First-principles data

We ran DFT-r2SCAN on Ge1 O6 Se2 (P21/c) and found that its mean clamped-ion dielectric constant is 3.331 and its polarization-averaged long-wavelength refractive index is 1.825.
We ran DFT-PBEsol on KNaC2N2 (Pmc21) and found that its mean clamped-ion dielectric constant is 1.651 and its polarization-averaged long-wavelength refractive index is 1.285. Measurements on KNaC2N2 (phase not stated) find a refractive index of 1.465 (at 589 nm).